Simulation summary

formula	space group	theory	volume [Å³ per atom]
Zn5Ni5La2	Pmmm	r2SCAN	16
UPbNa2Te4	P2/m	r2SCAN+rVV10	33